crystal; symmetry; method; minimum manganese–silicon bond distance d_min [angstrom]; distance between nearest silicon atoms [angstrom]; minimum hafnium–silicon bond distance d_min [angstrom]
Hf2Mn3Si4; P21/c; DFT-r2SCAN; 2.39; 2.41; 2.66